Simulation summary

HfN2OSi (space group Cc) by DFT-PBE => mean Hf-site bond distance (CN = 4) 2.063 angstrom